DFT results

According to DFT-LDA, Al incorporated on the Si sublattice (AlSi) (site 2 of 2) in HfZrSi2O8 (space group I-4m2) (sublattice concentration 1/6) has a calculated widest gap in the density of states around E_F of 4.635 eV and a calculated HOMO-LUMO gap of 0.000 eV.

According to vdW-DF-cx, TiSiGe (space group F222) has an electronic density of states near the Fermi level (within about 0.2 eV) of 0.369 states/eV per atom.

At the PBE+D3(BJ) level, TaNbW2S4Se4 (space group P-6m2) shows a mean atomic volume of 19.3 Å^3/atom.

According to r²SCAN, Zn incorporated on the As sublattice (ZnAs) (next to 3 As, 2 Hf and 3 Mo) in HfMoAs4 (space group Cm) (sublattice concentration 1/24) has a substitution energy E_sub of 1.03 eV.

According to Tersoff (force field), zinc-blende SiGe has a bulk modulus K of 86 GPa.

According to DFT-LDA, N incorporated on the C sublattice (NC) (next to 1 Si) in ZrSiC2 (space group R3m) ((0001) biaxial strain ε_∥ = +3.6% (ordered-cell indexing), 1 of 14 sublattice sites) (remark: doubtful) has a M_tot per cell of 0.004 μB and a max. atomic spin moment m_s of 0.001 μB.

According to LAK, a sheet of WMoO6 (space group Amm2) (1 layer) (remark: doubtful) has a VBM depth below vacuum of 8.33 eV.

At the SCAN level, a two-dimensional structure of SnGe3N2Br2 (remark: doubtful: it includes the strain energy of another functional's geometry) shows a mixing enthalpy ΔH_mix with respect to Sn2NBr and Ge2NBr in the same 2D structure of 15.97 meV/atom.